HgAl2S4 in #82 was studied in DFT (r2SCAN), where its orientationally averaged effective hole mass (harmonic average) equals 1.578 m₀.
Within PBE+D3(BJ), AuAlCl2Br2 in #8 (remark: doubtful) is found to have an orientationally averaged effective hole mass (harmonic average) of 0.584 m₀.
Within DFT-PBEsol, zincblende tin monocarbide in #216 is found to have an orientationally averaged effective hole mass (harmonic average) of 0.179 m₀, a modulus of rigidity (Hill average) of 88.24 GPa, an E_Hill of 217.3 GPa, a c11 of 210.0 GPa and a c12 of 97.12 GPa.
Within DFT-PBE, RuFeS4 in #10 (remark: doubtful) is found to have an orientationally averaged effective hole mass (harmonic average) of 0.865 m₀.
WSSe in #187 ((0001) in-plane biaxial strain of +2%, no out-of-plane cell relaxation) was studied in GFN1-xTB (tight binding), where its orientationally averaged effective hole mass (harmonic average) equals 0.691 m₀, its energy relative to the unstrained structure equals 9.974 meV/atom and its average of the two in-plane principal stresses (tension taken as positive) equals 4.222 GPa.
ordered CuIn0.25Ga0.75O2 in #164 (strained +2.25% in shear between [11-20] and [0001]) was studied in DFT (r2SCAN) (remark: doubtful), where its orientationally averaged effective hole mass (harmonic average) equals 3.367 m₀.
Within DFT (LDA), IrHf2NbO8 in #35 (uniaxial strain ε = +1.2% along [100]) is found to have an orientationally averaged effective hole mass (harmonic average) of 1.394 m₀, an energy relative to the unstrained structure of 2.119 meV/atom and a uniaxial stress (tension positive) of 5.186 GPa.
V2Mo2O11 in #166 was studied in LDA+U (remark: doubtful), where its orientationally averaged effective hole mass (harmonic average) equals 1.926 m₀.
SrCa2F6 in #139 ((001) biaxial strain, ε = +1%) was studied in DFT-PBE, where its orientationally averaged effective hole mass (harmonic average) equals 2.126 m₀, its energy relative to the unstrained structure equals 1.411 meV/atom and its average of the two in-plane principal stresses (tension taken as positive) equals 1.495 GPa.
ZrSi2O6 in #21 was studied in DFT-PBE (remark: doubtful), where its orientationally averaged effective hole mass (harmonic average) equals 2.340 m₀.
Mg6S5Te in #156 was studied in DFT-PBEsol, where its orientationally averaged effective hole mass (harmonic average) equals 0.437 m₀, its modulus of rigidity (Hill average) equals 16.01 GPa, its E_Hill equals 43.65 GPa, its c11 equals 77.99 GPa and its c12 equals 45.31 GPa.
Ba2TiSnO6 in P4/mmm (+1% uniaxial strain along [001]) was studied in DFT-PBEsol (remark: doubtful), where its orientationally averaged effective hole mass (harmonic average) equals 1.106 m₀.